Calculated properties

Formula  Space group  Case  Functional  Cell volume per atom [Å³/atom]
FePt3Ni2  P2/m, no. 10  under biaxial strain of -1.6% in the (001) plane  PET-OMat-S (machine-learned potential)  13.0